Computed values

Compound  Space group  Case  Method  Remark  Formation energy [eV]
GeSi₄C₂  Cm  neutral hydrogen interstitial, 42-atom host supercell, chemical potentials taken from the elemental phases  optB88-vdW  doubtful: it includes the strain energy of another functional's geometry  0.46